- LaInGe₂ (P3̄m1, No. 164): LDA E_f -0.49 eV atom⁻¹
- Mo₂W₇ (P3̄m1, No. 164): MACE-MPA-0 (machine-learned potential) E_f 0.00 eV atom⁻¹
- Co₃NiF₄Br₄ (Cm, No. 8): r2SCAN (remark: doubtful: it includes the strain energy of another functional's geometry) E_f -1.45 eV atom⁻¹
- CrTiSi2C4 (P3m1): r2SCAN E_f -0.10 eV atom⁻¹
- IrAl₂ (Immm, No. 71): LDA E_f -0.77 eV atom⁻¹
- Mg3GaN3 (P4/mmm): SevenNet-0 (machine-learned potential) E_f -0.53 eV atom⁻¹
- SbGa2NAs2 (Imm2): LDA (remark: doubtful: it includes the strain energy of another functional's geometry) E_f 0.06 eV atom⁻¹
- Ni5Cu (P4/mmm): PBEsol E_f 0.02 eV atom⁻¹
- ZrRuCuZn (Pmmm): HSE06 E_f -0.28 eV atom⁻¹
- Ni₂PdSn (P6₃/mmc, No. 194): PET-OMat-S (machine-learned potential) E_f -0.15 eV atom⁻¹
- ordered In₀.₅Ga₀.₅P₀.₅Sb₀.₅ (R3m, No. 160): SG4 E_f -0.05 eV atom⁻¹
- NbHfTaC₃ (Imm2, No. 44): r²SCAN+SOC E_f -0.88 eV atom⁻¹